DFT results

| Compound | Space group | Method | Result |
|---|---|---|---|
| Rb4MgCdO4 | I222, orthorhombic | r2SCAN meta-GGA | average volume per atom 20 Å³/atom |
| InZrF7 | P21, monoclinic | r2SCAN+rVV10 | electron band mass 0.97 m_e |
| Pt/ZnSe(2 ML)/Ge(110) | - | LDA | ΦBn 0.804 eV; log10 DOS at mid-gap 13.77 per eV and cm²; work per unit area to separate the interface into two free surfaces 0.947 J/m2 |
| Rh2(acetylenedicarboxylate)(acetylenedicarboxylate)(dabco) | - | PBE-D4 | host–guest binding energy for CF4 20.3 kJ/mol; host–guest binding energy for NF3 16.0 kJ/mol; host–guest binding energy for CHF3 28.4 kJ/mol; maximum diameter of a sphere that can diffuse through 5.7 angstrom |